First-principles data

compound  case  method  remark  result
Cl-atom loss on electron ionization of gaseous FeCl3 (products: FeCl2⁺ + Cl + 2 e⁻)  -  B2GP-PLYP-D3(BJ)//ωB97X-D3(BJ)  not checked against measurements  thermochemical threshold at 0 K 12.43 eV
Dy-substituted polar orthorhombic ZrO2 with Dy on 18.8% of cation sites and 4.69% of the O sites vacant to compensate it  stress-free, one quasi-random Zr26Dy6O61 cell  r2SCAN+rVV10  the polar phase is strongly distorted; a more distorted form of the stress-free polar phase is lower  cell volume normalized per cation site 34.78 Å^3; average anion off-centring along the polar direction, relative to the fluorite sites 0.182 Å
bixbyite indium oxide  vanadium-for-In substitution, in its lowest form at each charge  DD-r2SCAN  the supercell may bias an open shell's anisotropy; not checked against measurements  lowest eigenvalue of the elastic dipole tensor in charge state 0 (positive for lattice expansion) -7.8 eV; intermediate principal elastic dipole component, charge 0 (sign convention: positive = expansive) -7.6 eV; largest eigenvalue of the defect force-dipole tensor at charge 0 (positive when the defect expands the lattice) -7.5 eV
non-crystalline In–Ga–Zn oxide with [In]:[Ga]:[Zn] = 1:1:2  Zn atom (neighbours O at 1.95, 1.98, 2.04 and 2.05 Å; nearest metal Zn at 2.91 Å; 2.74 Å from the defect) at interstitial H (charge 0; as H on metal; nearest metals Zn at 1.8 Å, Zn at 2.4 Å, Zn at 2.4 Å, Zn at 2.7 Å and Zn at 3.1 Å)  HSE06 on r2SCAN geometries  a learned potential made the glass; the isotropic part lacks core polarization; this form is never the stable one in HSE06  contact hyperfine coupling to the Zn-67 nucleus -7.4 MHz; zinc-67 principal hyperfine parameter A of smallest magnitude -7.2 MHz; ⁶⁷Zn hyperfine coupling A_yy (intermediate-magnitude principal value) -7.4 MHz; ⁶⁷Zn HFC tensor principal value of greatest magnitude -7.6 MHz
Si(100)-2×1 saturated with one NH2 and one H per dimer (NH2 groups aligned on one side of the row)  band of the antisymmetric Si-N stretch of NH bonded to two Si (one mode per cell) at the reacting site after the step N-H* + SiMe3(NMe2) → N-SiMe3* + HNMe2, 1.2 nm² cell  rev-vdW-DF2  the product may have lower forms  average length of the stretching bonds 1.743 Å
Hf(NH2)Cl4(a) → HfCl4(a) + NH2(a), HfN(100), Hf/N termination  -  RPBE//rev-vdW-DF2  the program warned about an electronic state  forward barrier E_a,fwd, referenced to the adsorbed reactant 1.13 eV
dehydrated a-SiO2 surface carrying free OH groups (1.4 per nm²) alongside strained, exposed Si atoms  N atom (in C6H18MoN3; bonded to 2 C and Mo; one of 3 alike) of reacted Mo(NMe2)4 (split into C6H18MoN3 (on O) and C2H6N (on Si)), coverage 0.69 per nm²  PBEsol ΔSCF on r2SCAN+rVV10 geometries  not checked against measurements; one small patch, and a learned potential made the glass; the surface is metastable, as it has a lower form; other products may be lower  core-level N 1s binding-energy shift (relative to N bonded to 2 C and Mo in gaseous Mo(NMe2)4) 0.25 eV
reaction CH3CH(CH3)NC(CH3)(O)NCH(CH3)CH3* → iPr-amd* + O* on Cu(111)  iPr-amd: N,N'-diisopropylacetamidinate  harmonic transition-state theory on optB88-vdW//rev-vdW-DF2  the same calculation in rev-vdW-DF2 missed its lab check on barriers  log10(k_1/s⁻¹), forward step, T = 200 °C 12.5; log10(k_1/s⁻¹), forward step, T = 300 °C 12.6; log10(k_1/s⁻¹), forward step, T = 400 °C 12.6; log10 of the reverse reaction rate per site in s⁻¹ at unit coverages and 300 °C 0.1
pristine aluminum (111) substrate  C atom (in CH3; bonded to 3 H, and to Al of the surface) of the adsorbed product of the step SiMe3* → SiMe2* + Me* (earlier: SiMe3(NMe2) dissociates at its bond to NMe2), coverage 0.91 per nm²  r2SCAN on r2SCAN+rVV10 geometries  the product may have lower forms  Bader effective charge of carbon in the ground state -0.69 e; final-state Bader charge of C, including the core-hole charge -1.34 e; change in adsorbate Bader electron population from the ground state to the core-hole state (overestimates electron transfer) 0.46
amorphous InGaZnO4 (cooled at 3 K/ps)  Ga atom (bonded to 4 O; 3.44 Å from the defect) at an O vacancy (charge 0; the missing O was bonded to 2 In and 1 Ga; nearest metals Ga at 1.5 Å, In at 1.8 Å, In at 2.4 Å, Zn at 3.2 Å and Zn at 3.2 Å)  DFT (r2SCAN)  such values missed their lab check; a learned potential made the glass; the sign means little, as η is near 1  ⁷¹Ga quadrupole coupling constant (C_Q) 15.4 MHz; EFG tensor asymmetry 0.99
SiI4 adsorbed on Si-terminated TiSi(210) (axes b < c < a)  -  optB88-vdW//rev-vdW-DF2  the same calculation in rev-vdW-DF2 missed its lab check on binding energies; an adsorbate has partly split; some starts fell apart, so it may be short-lived  ΔG_ads (harmonic approximation, 200 °C, 10 Pa) -1.71 eV; ΔG_ads (harmonic approximation, 300 °C, 10 Pa) -1.46 eV; ΔG_ads (harmonic approximation, 400 °C, 10 Pa) -1.21 eV
aqueous Ge(SiH3)(OH)2-H  before any attack on the bond shown by the dash  B3LYP-D4/C-PCM  -  distance between the central Ge and the leaving H 1.540 Å
the gas-phase reaction SiHMe3 → SiMe2 + CH4  -  ωB97M(2)//PBE0-D3(BJ)  the same calculation in ωB97M-V missed its lab check  one-step enthalpy of the transition state relative to the reactants at 298 K 322.5 kJ/mol
CsCl-type NiAl(110) with an ordered adlayer of one O atom per primitive surface cell  primitive surface cell  LAK + Boltzmann transport  the same calculation in r2SCAN missed its lab check on pure metals; the layer's order was imposed; the layer has no moiré or disorder to scatter from  1 − p, with p the Fuchs specularity parameter (0 for specular reflection) 0.852; direction-averaged (ρ − ρ_bulk)·d per surface of a thick film 11.85 μΩ cm nm; (ρ_film − ρ_0)·t/2 for a thick film with two identical surfaces, j ∥ [001] 6.41 μΩ cm nm; (ρ_film − ρ_0)·t/2 for a thick film with two identical surfaces, j ∥ [1-10] 17.32 μΩ cm nm
1,3-dimethylimidazol-2-ylidene adsorbed on bare β-Mo2N(001)  coverage 0.69 per nm², intact  r2SCAN+rVV10  the surface is metastable, as it has a lower form  net charge of the adsorbed species by Bader partitioning -0.65 e; work function shift upon adsorption -0.69 eV
gaseous Zr(NEtMe)2⁺  doublet, rearranged, cation of: bis(ethylmethylamido)zirconium  ωB97X-D3(BJ)  -  shortest Zr–N distance 1.974 Å
gas-phase abstraction reaction of H atoms with AlF3 to give AlF2 and HF  -  transition-state theory with Eckart tunneling on PBE0-D3(BJ)//ωB97X-D3(BJ)  -  log10 of the high-pressure-limit rate constant (cm³ molecule⁻¹ s⁻¹) at 100 °C -19.3; log10 of the high-pressure-limit rate constant (cm³ molecule⁻¹ s⁻¹) at 200 °C -17.3; log10 of the high-pressure-limit rate constant (cm³ molecule⁻¹ s⁻¹) at 300 °C -16.1; log10 of the high-pressure-limit rate constant (cm³ molecule⁻¹ s⁻¹) at 400 °C -15.2
wurtzite-type GaN  (0001) film at -1% biaxial strain, single domain  r2SCAN+rVV10  -  e33 (clamped-ion) -0.90 C/m2; internal-strain term of e33 1.59 C/m2; C33 (clamped-ion) 485 GPa
dissociative attachment of a free electron to NbF2Cl (gas phase, products NbF2⁻ and Cl)  -  r2SCAN-D4//ωB97X-D3(BJ)  not checked against measurements  thermochemical threshold at 0 K 3.73 eV
an extra Mg atom in silicon-rich hydrogenated amorphous silicon nitride (SiN:H) with 13% H  Fermi level at mid-gap  DFT (r2SCAN)  not checked against measurements; the glass is a bond-switching model; no lower charge was tried  most stable charge state 0.00 e
dissociative attachment of a free electron to ZrClBr2 (gas phase, products ZrBr2⁻ and Cl)  -  B2GP-PLYP-D3(BJ)//ωB97X-D3(BJ)  not checked against measurements; a ground state's spin is unsure  thermochemical threshold at 0 K 3.73 eV
gaseous GaMe(NiPr2)  name: (diisopropylamido)(methyl)gallium  ωB97M-V//ωB97X-D3(BJ)  -  proportion of Ga 4p character in the extra electron's orbital in the optimised anion structure 35 %; proportion of Ga 4s character in the extra electron's orbital in the optimised anion structure 32 %; proportion of C 2p character in the extra electron's orbital in the optimised anion structure 15 %; proportion of H 1s character in the extra electron's orbital in the optimised anion structure 4 %; fraction of the excess-electron orbital not spanned by the occupied free-atom shells at the anion equilibrium geometry 5 %; r.m.s. radius of the attached electron's orbital in the geometry-optimised anion 2.1 Å
amorphous In-Zn oxide (In:Zn = 1:3)  O atom (bonded to 2 In and 2 Zn; 3.78 Å from the defect) at an O vacancy (charge 0; the missing O was bonded to 1 In and 3 Zn; nearest metals In at 1.7 Å, Zn at 1.8 Å, Zn at 1.9 Å, Zn at 2.3 Å and Zn at 3.4 Å)  LAK on r2SCAN geometries  such values missed their lab check; a learned potential made the glass  ¹⁷O C_Q -1.57 MHz
amorphous HfO2 with 6.7×10¹⁴ OH/cm²  reaction O-H* + Hf(MeCp)2Me2 → O-Hf(MeCp)Me2* + MeCpH (Hf(MeCp)2Me2 = dimethylbis(methylcyclopentadienyl)hafnium) at a full inhibitor layer of bis(dimethylamino)dimethylsilane (bound by SiMe2(NMe2)2 + H* → SiC4H12N* + C2H7N; 1.7 per nm²), less one molecule per cell,, 1.19 nm² cell  optB88-vdW//r2SCAN+rVV10  not checked against measurements; an unconfirmed saddle; one patch of a glass that a learned potential made  ΔE‡ relative to the separated reactants 0.66 eV; activation barrier from the adsorbed state 2.22 eV; E_TS(inhibited) − E_TS(uninhibited), each at its best site 0.87 eV